Within binary-encounter-Bethe (BEB) theory on Hartree-Fock orbitals with an ωB97M-V threshold, gaseous GeCp2 (name: bis(cyclopentadienyl)germanium) (remark: not checked against measurements) is found to have a peak electron-impact TICS of 25.8 Å² and an electron ionization (EI) cross-section peak energy of 69 eV. Within transition-state theory on ωB97M(2)//ωB97M-V, the gas-phase reaction WBr6 + H2 → WHBr5 + HBr (remark: not checked against measurements) is found to have a log10(k′/s⁻¹), with k′ the pseudo-first-order rate constant at 100 Pa co-reactant and 200 °C of -5.8, a log10(k′/s⁻¹), with k′ the pseudo-first-order rate constant at 100 Pa co-reactant and 300 °C of -4.0 and a log10(k′/s⁻¹), with k′ the pseudo-first-order rate constant at 100 Pa co-reactant and 400 °C of -2.8. The reaction Si-H* + Mo(NMe2)4 → Si-NMe2* + MoH(NMe2)3 (Mo(NMe2)4 = tetrakis(dimethylamido)molybdenum) on Si(100)-(2×1) with two H per dimer, one on each dimer atom (1.18 nm² surface unit cell, gas-phase pressure of 10 Pa) was studied in transition-state theory on optB88-vdW//r²SCAN+rVV10 (remark: r2SCAN+rVV10 missed its lab check on sticking probabilities; an electron probably moves on adsorption; from a constrained structure, not a true saddle; with estimated vibrations), where its log10 of the net rate per site in s⁻¹ at 150 °C, for this reaction in the absence of competing ones equals -2.6, its log10 of the net rate per site in s⁻¹ at 250 °C, for this reaction in the absence of competing ones equals -2.3, its log10 of the net rate per site in s⁻¹ at 350 °C, for this reaction in the absence of competing ones equals -2.1 and its log10 of the net rate per site in s⁻¹ at 450 °C, for this reaction in the absence of competing ones equals -1.9. Within ωB97M-V//r²SCAN+rVV10, the reaction C-H* + RuO4 → C-(RuO4·H)* at a full inhibitor layer of butanoic acid (bound by nPrCOOH + OH* → C4H7O2* + H2O; 0.7 per nm²) on methylated amorphous SiO2 (a model of SiOCH), with 2.8 Si-CH3 and 1.4 OH per nm² (1.45 nm² cell) (remark: not checked against measurements; its electronic state is in doubt; one patch of a glass that a learned potential made; the slab may have a lower form) is found to have a transition-state energy relative to the separated reactants of 0.85 eV, an activation energy from the adsorbed state of 1.28 eV and an ETS(inhibited) − ETS(uninhibited), each at its best site of 0.06 eV. Al on Sn's site next to a vacancy of O in rutile SnO2 (space group P42/mnm) (in its lowest form at each charge) was studied in hybrid DFT (HSE06) (remark: the supercell may bias an open shell's anisotropy; not checked against measurements), where its lowest of the three principal elastic dipole components, charge +2, Fermi level pinned to the VBM (positive = lattice dilation) equals -21.0 eV, its P2 (principal elastic dipole components ordered P1 ≤ P2 ≤ P3, positive = expansive), q = +2, EF = E_VBM equals -6.3 eV and its P1 in the +2 charge state for EF = Ev (elastic dipole principal values ordered P1 ≥ P2 ≥ P3, positive for dilatation of the crystal) equals 8.7 eV. gaseous CoBr(CO)3⁺ (doublet, cation of: bromotricarbonylcobalt) was studied in ωB97X-D3(BJ) (remark: a ground state's spin is unsure), where its zero-point vibrational energy equals 0.708 eV, its smallest harmonic wavenumber equals 56 cm^-1 and its maximum harmonic wavenumber ν̃_max equals 2338 cm^-1. the aqueous cleavage of the Ge-O bond of GeCl3-OGeH3 (a cluster model of GeO2) by HCl (3 further explicit waters, etchant at 1 mol/L, its parts already together, associative path) was studied in r²SCAN-D4/SMD//B3LYP-D4 (remark: this method missed its lab check), where its product-complex free energy at 25 °C, referenced to the free reactants equals 32.6 kJ/mol. the gas-phase dissociative electron attachment e⁻ + WF5(NHMe) → WF5⁻ + NHMe was studied in PBE0-D3(BJ)//ωB97X-D3(BJ) (remark: not checked against measurements), where its thermodynamic threshold (T = 0 K) equals 0.98 eV. Within PBEsol on rescaled r²SCAN geometries, the substitutional Pt-Pt pair on Ni sites in orthorhombic NiSi (space group Pnma) (MnP-type, supercell with 96 lattice sites, 2.82 Å apart after relaxation, sites 2.69 Å apart in the perfect lattice, 2 host neighbours in common) (remark: not checked against measurements) is found to have an Eb (positive if bound) of -0.031 eV. Within transition-state theory on rev-vdW-DF2//r²SCAN+rVV10, the reaction [C5H7O2]* + HfCp2Cl2 → Cl* + [C5H7O2]Hf(C5H5)2Cl (HfCp2Cl2 = dichlorobis(cyclopentadienyl)hafnium) at a full inhibitor layer of acetylacetone (enol) (bound by Hacac + NH2* → C5H7O2* + NH3; 3.4 per nm²) on non-crystalline Si3N4 with 4.3 surface NH2 and 4.3 surface NH per square nanometer (1.16 nm² surface unit cell, gas-phase pressure of 10 Pa) (remark: not checked against measurements; from a constrained structure, not a true saddle; its edge-sharing tetrahedra may be unusually reactive; one patch of a glass that a learned potential made; the slab has a lower form; with estimated vibrations) is found to have an Arrhenius activation energy at 250 °C, relative to the adsorbed state of 5.65 eV, a lg(k/s⁻¹) for the reaction starting from the adsorbed state, 250 °C of -43.1 and a log10 of the reactive sticking probability at 250 °C of -55.2. Interstitial Ag in α-Al2O3 (space group R-3c) (with the pure elements as reservoirs) was studied in rev-vdW-DF2 with HSE06 band edges (remark: a lower state may be missing; the guest may have taken a host atom's site; not checked against measurements), where its energy of defect formation with the Fermi level at the gap centre equals 9.48 eV and its stable charge state q at midgap EF equals 1 e. Within r²SCAN+rVV10//rev-vdW-DF2, the elementary step Ir(CH3)(CO)3* + H* → Ir(CO)3* + CH4* on Al/Ir-terminated IrAl(110) (remark: the same calculation in rev-vdW-DF2 missed its lab check) is found to have an activation barrier from reactants adsorbed at infinite separation of 1.12 eV.